Calculated properties

When the initial uptake of tricarbonyl(trimethylenemethane)ruthenium after the inhibitor (tert-butyl)(dimethylamino)dimethylsilane (100 Pa; a layer with a one-molecule gap in each cell wherever it stays) on bare TiN(100) versus amorphous SiO2 with 4.1 OH per nm² (precursor at 10 Pa) is calculated with transition-state theory on rev-vdW-DF2//r2SCAN+rVV10 (no better than guessing on published processes) (remark: this method missed its lab check on sticking probabilities; first steps on ideal surfaces, not a film's selectivity; one patch of a glass that a learned potential made; the limits are for a further step that takes 1 s or no time; the reference surface relaxed to a lower form; the slab has a lower form; this approach missed its lab check on selectivity; uptake on SiO2 is rough), the lower limit of log10 of the uptake rate on TiN(100) over that on SiO₂ at 150 °C is 7.8, the lower limit of log10 of the uptake rate on TiN(100) over that on SiO₂ at 250 °C is 4.0, the upper-bound log10 uptake-rate ratio TiN(100)/SiO₂ at 150 °C is 15.6 and the upper-bound log10 uptake-rate ratio TiN(100)/SiO₂ at 250 °C is 14.9.